Calculated properties

An In atom (bonded to 6 O; 3.94 Å from the defect) at an O vacancy with one H 2.7 Å away (charge -1; as H on metal; the missing O was bonded to 4 In; the metals nearest to the vacant site are In at 1.9 Å, In at 2.3 Å, In at 2.6 Å, In at 2.7 Å and In at 2.8 Å) in a-InGaZnO (In:Ga:Zn = 3:1:1) was studied in LAK on r²SCAN geometries (remark: such values missed their lab check, which had only other elements; a learned potential made the glass; it may ionize in a larger cell; metals trap two of the electrons, and in HSE06 such forms are almost never as stable as charge +1), where its ¹¹⁵In nuclear quadrupole coupling constant (C_Q) equals -187 MHz.

Within r²SCAN, an In atom (bonded to 5 O; to 6 O without the defect; 2.24 Å from the defect) at an O vacancy with one H 2.7 Å away (charge -1; as H on metal; the missing O was bonded to 3 In; the metals nearest to the vacant site are Ga at 1.6 Å, In at 2.1 Å, In at 2.1 Å, In at 2.2 Å and In at 3.9 Å) in a-InGaZnO (In:Ga:Zn = 10:1:1) (remark: such values missed their lab check, which had only other elements; a learned potential made the glass; it may ionize in a larger cell; metals trap two of the electrons, and in HSE06 such forms are almost never as stable as charge +1) is found to have a ¹¹⁵In nuclear quadrupole coupling constant (C_Q) of -255 MHz and a quadrupolar asymmetry parameter ηQ of 0.85.

An In atom (bonded to 6 O; 2.69 Å from the defect) at interstitial H (charge +1; as a hydroxyl; nearest metals In at 2.7 Å, Zn at 2.7 Å, In at 2.8 Å, In at 2.9 Å and In at 3.2 Å) in amorphous In-Zn oxide (In:Zn = 5:1) was studied in r²SCAN (remark: such values missed their lab check, which had only other elements; a learned potential made the glass; includes a lasting rearrangement of the glass), where its ¹¹⁵In nuclear quadrupole coupling constant (C_Q) equals -176 MHz and its quadrupolar asymmetry parameter ηQ equals 0.77.

An In atom (bonded to 6 O; to 5 O without the defect; 3.82 Å from the defect) at interstitial H (charge -1; as H on metal; nearest metals Ga at 1.8 Å, In at 2.1 Å, In at 2.3 Å, In at 3.0 Å and Ga at 3.3 Å) in amorphous ternary oxide containing indium and gallium in a mole ratio of 1 to 1 was studied in r²SCAN (remark: such values missed their lab check, which had only other elements; a learned potential made the glass; usually not the lowest form at this charge), where its ¹¹⁵In nuclear quadrupole coupling constant (C_Q) equals 327 MHz and its quadrupolar asymmetry parameter ηQ equals 0.65.

An In atom (with a share of the trapped electrons; neighbours O at 2.20, 2.28 and 2.45 Å; H at 2.43 Å; nearest metal Zn at 3.08 Å; 1.79 Å from the defect) at an O vacancy holding one H (charge -1; as H on metal; the missing O was bonded to 2 In, 1 Ga and 1 Zn; nearest metals In at 1.8 Å, In at 2.2 Å, Ga at 2.4 Å, Zn at 2.8 Å and Zn at 3.4 Å) in a-InGaZnO (In:Ga:Zn = 2:1:3) was studied in HSE06 on r²SCAN geometries (remark: such values missed their lab check, which had only other elements; a learned potential made the glass; it may ionize in a larger cell; metals trap two of the electrons, and in HSE06 such forms are almost never as stable as charge +1; includes a lasting rearrangement of the glass), where its ¹¹⁵In nuclear quadrupole coupling constant (C_Q) equals -308 MHz and its quadrupolar asymmetry parameter ηQ equals 0.70.

Within HSE06 on r²SCAN geometries, an In atom (with a share of the trapped electrons; neighbours O at 2.09, 2.09, 2.29 and 2.30 Å; nearest metal In at 2.84 Å; 2.01 Å from the defect) at an O vacancy holding one H (charge -1; as H on metal; the missing O was bonded to 2 In and 2 Zn; nearest metals In at 1.6 Å, In at 2.0 Å, Zn at 2.1 Å, Zn at 3.2 Å and Zn at 3.5 Å) in a-InGaZnO (In:Ga:Zn = 5:1:3) (remark: such values missed their lab check, which had only other elements; a learned potential made the glass; metals trap two of the electrons, and in HSE06 such forms are almost never as stable as charge +1) is found to have a ¹¹⁵In nuclear quadrupole coupling constant (C_Q) of -330 MHz and a quadrupolar asymmetry parameter ηQ of 0.46.

Within LAK on r²SCAN geometries, an In atom (bonded to 4 O; to 5 O without the defect; 2.51 Å from the defect) at an O vacancy (charge +2; the missing O was bonded to 4 In; nearest metals In at 1.7 Å, In at 2.5 Å, In at 2.7 Å, In at 2.7 Å and Zn at 3.5 Å) in amorphous In-Zn oxide (In:Zn = 1:1) (remark: such values missed their lab check, which had only other elements; a learned potential made the glass; the structure isn't a minimum in HSE06; the sign means little, as η is near 1) is found to have a ¹¹⁵In nuclear quadrupole coupling constant (C_Q) of -156 MHz.

Within HSE06 on r²SCAN geometries, an In atom (bonded to 5 O; to 6 O without the defect; 2.61 Å from the defect) at an O vacancy (charge +2; the missing O was bonded to 3 In and 1 Zn; nearest metals Zn at 2.0 Å, In at 2.2 Å, In at 2.6 Å, Zn at 2.8 Å and In at 3.2 Å) in a-InGaZnO (In:Ga:Zn = 2:1:2) (remark: such values missed their lab check, which had only other elements; a learned potential made the glass) is found to have a ¹¹⁵In nuclear quadrupole coupling constant (C_Q) of -265 MHz.

An In atom (with a share of the trapped electrons; neighbours O at 2.11, 2.21, 2.27 and 2.52 Å; nearest metal In at 2.86 Å; 1.65 Å from the defect) at an O vacancy (charge 0; the missing O was bonded to 3 In and 1 Zn; nearest metals In at 1.6 Å, Zn at 1.8 Å, In at 2.0 Å, In at 2.9 Å and In at 3.7 Å) in amorphous ternary oxide containing indium and zinc in a mole ratio of 2 to 1 was studied in HSE06 on r²SCAN geometries (remark: such values missed their lab check, which had only other elements; a learned potential made the glass; includes a lasting rearrangement of the glass; the sign means little, as η is near 1), where its ¹¹⁵In nuclear quadrupole coupling constant (C_Q) equals -332 MHz and its quadrupolar asymmetry parameter ηQ equals 0.99.

Within r²SCAN, an In atom (bonded to 6 O at 2.06 to 2.30 Å) (the higher in coupling of 2 such) in amorphous ternary oxide containing indium and gallium in a mole ratio of 2 to 1 (defect-free, quenched sample 7) (remark: such values missed their lab check, which had only other elements; a learned potential made the glass) is found to have a ¹¹⁵In nuclear quadrupole coupling constant (C_Q) of -182 MHz and a quadrupolar asymmetry parameter ηQ of 0.41.

An In atom (bonded to 5 O at 2.07 to 2.17 Å) (the lower in coupling of 2 such) in a-InGaZnO (In:Ga:Zn = 2:3:1) (defect-free, quenched sample 5) was studied in r²SCAN (remark: such values missed their lab check, which had only other elements; a learned potential made the glass; the sign means little, as η is near 1), where its ¹¹⁵In nuclear quadrupole coupling constant (C_Q) equals -145 MHz and its quadrupolar asymmetry parameter ηQ equals 0.99.

Within HSE06 on r²SCAN geometries, an In atom (bonded to 6 O; 2.53 Å from the defect) at interstitial H (charge +1; as a hydroxyl; nearest metals Zn at 2.3 Å, In at 2.5 Å, In at 2.6 Å, In at 2.8 Å and In at 2.9 Å) in amorphous ternary oxide containing indium and zinc in a mole ratio of 1 to 2 (remark: such values missed their lab check, which had only other elements; a learned potential made the glass) is found to have a ¹¹⁵In nuclear quadrupole coupling constant (C_Q) of -211 MHz.

An In atom (bonded to 5 O; 3.46 Å from the defect) at interstitial H (charge -1; as H on metal; nearest metals Zn at 1.7 Å, Zn at 1.8 Å, Zn at 2.4 Å, Zn at 3.0 Å and Zn at 3.3 Å) in amorphous In-Zn oxide (In:Zn = 1:3) was studied in r²SCAN (remark: such values missed their lab check, which had only other elements; a learned potential made the glass; it may ionize in a larger cell; usually not the lowest form at this charge), where its ¹¹⁵In nuclear quadrupole coupling constant (C_Q) equals 149 MHz and its quadrupolar asymmetry parameter ηQ equals 0.80.

An In atom (bonded to 5 O; 2.99 Å from the defect) at interstitial H (charge -1; as a hydroxyl; nearest metals Zn at 2.6 Å, In at 2.7 Å, In at 3.0 Å, In at 3.1 Å and In at 3.1 Å) in a-InGaZnO (In:Ga:Zn = 2:1:1) was studied in LAK on r²SCAN geometries (remark: such values missed their lab check, which had only other elements; a learned potential made the glass; metals trap two of the electrons, and in HSE06 such forms are almost never as stable as charge +1; includes a lasting rearrangement of the glass), where its ¹¹⁵In nuclear quadrupole coupling constant (C_Q) equals 138 MHz.

Within LAK on r²SCAN geometries, an In atom (bonded to 6 O; 3.93 Å from the defect) at an O vacancy (charge 0; the missing O was bonded to 3 Ga; nearest metals Ga at 1.5 Å, In at 2.2 Å, Ga at 2.8 Å, Ga at 2.9 Å and Ga at 3.4 Å) in amorphous In-Ga oxide (In:Ga = 1:2) (remark: such values missed their lab check, which had only other elements; a learned potential made the glass; the sign means little, as η is near 1) is found to have a ¹¹⁵In nuclear quadrupole coupling constant (C_Q) of -139 MHz.

Within LAK on r²SCAN geometries, an In atom (bonded to 6 O; 3.47 Å from the defect) at an O vacancy with one H 6.8 Å away (charge +1; as H on metal; the missing O was bonded to 2 In, 1 Ga and 1 Zn; the metals nearest to the vacant site are Zn at 1.9 Å, In at 1.9 Å, Ga at 2.3 Å, In at 2.5 Å and In at 3.4 Å) in a-InGaZnO (In:Ga:Zn = 3:2:1) (remark: such values missed their lab check, which had only other elements; a learned potential made the glass; includes a lasting rearrangement of the glass; the sign means little, as η is near 1) is found to have a ¹¹⁵In nuclear quadrupole coupling constant (C_Q) of 216 MHz.

An In atom (bonded to 5 O; 3.53 Å from the defect) at an O vacancy holding one H (charge -1; as H on metal; the missing O was bonded to 1 In, 1 Ga and 1 Zn; nearest metals Ga at 1.8 Å, Zn at 2.5 Å, In at 2.6 Å, Zn at 3.0 Å and In at 3.5 Å) in a-InGaZnO (In:Ga:Zn = 4:2:3) was studied in r²SCAN (remark: such values missed their lab check, which had only other elements; a learned potential made the glass; it may ionize in a larger cell; metals trap two of the electrons, and in HSE06 such forms are almost never as stable as charge +1), where its ¹¹⁵In nuclear quadrupole coupling constant (C_Q) equals -182 MHz and its quadrupolar asymmetry parameter ηQ equals 0.85.

Within r²SCAN, an In atom (bonded to 5 O; to 6 O without the defect; 2.89 Å from the defect) at an O vacancy (charge 0; the missing O was bonded to 1 In and 2 Ga; nearest metals Ga at 1.5 Å, Ga at 1.8 Å, In at 2.9 Å, In at 2.9 Å and Zn at 3.2 Å) in a-InGaZnO (In:Ga:Zn = 1:2:1) (remark: such values missed their lab check, which had only other elements; a learned potential made the glass) is found to have a ¹¹⁵In nuclear quadrupole coupling constant (C_Q) of 336 MHz and a quadrupolar asymmetry parameter ηQ of 0.81.

Within HSE06 on r²SCAN geometries, an In atom (bonded to 5 O; 3.93 Å from the defect) at interstitial H (charge -1; as H on metal; nearest metals In at 1.9 Å, In at 1.9 Å, In at 2.4 Å, In at 3.1 Å and In at 3.2 Å) in amorphous In-Ga oxide (In:Ga = 3:1) (remark: such values missed their lab check, which had only other elements; a learned potential made the glass; usually not the lowest form at this charge) is found to have a ¹¹⁵In nuclear quadrupole coupling constant (C_Q) of -167 MHz.

Within HSE06 on r²SCAN geometries, an In atom (bonded to 5 O at 2.05 to 2.30 Å) in a-In2O3 (defect-free, quenched sample 5) (remark: such values missed their lab check, which had only other elements; a learned potential made the glass) is found to have a ¹¹⁵In nuclear quadrupole coupling constant (C_Q) of 271 MHz.

Within r²SCAN, an In atom (bonded to 6 O; to 5 O without the defect; 3.94 Å from the defect) at an O vacancy (charge +2; the missing O was bonded to 4 Zn; nearest metals Zn at 1.9 Å, Zn at 2.2 Å, Zn at 2.4 Å, Zn at 2.7 Å and Zn at 2.9 Å) in a-InGaZnO (In:Ga:Zn = 1:1:2) (remark: such values missed their lab check, which had only other elements; a learned potential made the glass) is found to have a ¹¹⁵In nuclear quadrupole coupling constant (C_Q) of 247 MHz and a quadrupolar asymmetry parameter ηQ of 0.88.

Within r²SCAN, an In atom (bonded to 6 O at 2.08 to 2.27 Å) in a-InGaZnO (In:Ga:Zn = 4:1:1) (defect-free, quenched sample 6) (remark: such values missed their lab check, which had only other elements; a learned potential made the glass) is found to have a ¹¹⁵In nuclear quadrupole coupling constant (C_Q) of -124 MHz and a quadrupolar asymmetry parameter ηQ of 0.57.

An In atom (bonded to 6 O at 2.07 to 2.55 Å) in amorphous ternary oxide containing indium and gallium in a mole ratio of 1 to 5 (defect-free, quenched sample 5) was studied in r²SCAN (remark: such values missed their lab check, which had only other elements; a learned potential made the glass), where its ¹¹⁵In nuclear quadrupole coupling constant (C_Q) equals -256 MHz and its quadrupolar asymmetry parameter ηQ equals 0.73.

An In atom (bonded to 6 O; 3.37 Å from the defect) at an O vacancy holding one H (charge -1; as H on metal; the missing O was bonded to 1 In, 1 Ga and 2 Zn; nearest metals Zn at 1.9 Å, Zn at 2.0 Å, Ga at 2.2 Å, In at 2.2 Å and Ga at 3.4 Å) in amorphous In-Ga-Zn oxide (In:Ga:Zn = 1:4:1) was studied in r²SCAN (remark: such values missed their lab check, which had only other elements; a learned potential made the glass; metals trap two of the electrons, and in HSE06 such forms are almost never as stable as charge +1; includes a lasting rearrangement of the glass; the sign means little, as η is near 1), where its ¹¹⁵In nuclear quadrupole coupling constant (C_Q) equals -243 MHz and its quadrupolar asymmetry parameter ηQ equals 0.98.